Computed values

1. monoclinic Y4HfZrN6 (space group C2/m): TM density of states within about 0.4 eV of the Fermi energy 0.192 states/eV per atom
2. rhombohedral ZrTe2 (space group R-3m): BEEF-vdW atomic volume 33.6 Å^3/atom
3. monoclinic Mg2BeS3 (space group Cc), [010], [001] shear strain component = +3%: r2SCAN meta-GGA (remark: without LO-TO splitting) ω_max(Γ) 512 cm⁻¹
4. tetragonal Al6MoWCo4 (space group I4/mmm), cell parameters taken from Ti6MoWCo4: PBEsol+SOC density of states within about 0.4 eV of the Fermi energy 0.747 states/eV per atom, largest atomic spin magnetic moment 0.427 μB, largest single-atom μ_orb (magnitude) 0.030 μB
5. tetragonal Hf4GaPb (space group I422), cell parameters taken from Hf4AlPb: TM density of states within about 0.2 eV of the Fermi energy 0.605 states/eV per atom
6. trigonal Al6P4AsSb (space group P3m1): TASK computed min. direct gap 1.522 eV
7. tetragonal SrZn2AlSi (space group I4mm): DFT-LDA (remark: doubtful: it includes the strain energy of another functional's geometry) E_f -0.31 eV atom⁻¹
8. YCuP2 (space group I-4m2): HSE06 hybrid DFT E_f -0.90 eV atom⁻¹
9. La3CuSnSe7 (space group P63): DFT (PBEsol) (remark: without LO-TO splitting) ω_max(Γ) 256 cm⁻¹
10. SrCa3S4 (space group P4/mmm): DFT (PBEsol) (remark: without LO-TO splitting) ω_max(Γ) 285 cm⁻¹
11. rhombohedral MgZn3S2Te2 (space group R3m): optB86b-vdW (remark: doubtful: it includes the strain energy of another functional's geometry) E_f -0.67 eV atom⁻¹
12. rhombohedral Ga4AlP3As2 (space group R3m), +3% isotropic strain within the (10-10) plane: r2SCAN meta-GGA strain energy per atom 19.96 meV/atom, average in-plane stress (tensile positive) 4.806 GPa